Calculated properties

La2O2Br (space group I4/mmm, #139) by r2SCAN+D3 → formation energy from the elements -3.2 eV per atom